Computed values

Q: What does mBEEF give for MnC18N5H16O4 (space group P-1) ([001] axis strained uniaxially by +1.5%)?
A: The net magnetic moment μ is 0.1 μB per atom.

Task: estimate the PBEsol result for TiMoCN (space group P4/mmm).
Answer: c13 128.0 GPa, c33 748.6 GPa, c44 158.4 GPa, VRH Poisson's ratio 0.290, polycrystalline longitudinal elastic wave velocity vl 8.612 km/s and speed of sound (shear waves, polycrystal) 4.685 km/s

Q: What does r²SCAN give for VSiC2 (space group P3m1) ([11-20] axis strained uniaxially by -1%)?
A: The lattice constant a is 3.110 Å, the lattice constant c is 15.63 Å, the ρ_calc is 3.946 g/cm^3, the average nearest-neighbour interatomic distance is 1.896 Å, the minimum first-shell coordination distance d_min of V is 1.901 Å and the maximum distance from V to its first-shell neighbors is 2.037 Å.

Task: estimate the HSE06+D3 result for As2Se3 (space group C2/m) (at 3 GPa).
Answer: computed Eg 0.9 eV
When As2Se3 (amorphous) at ambient pressure is measured, the optical gap is 1.77 eV.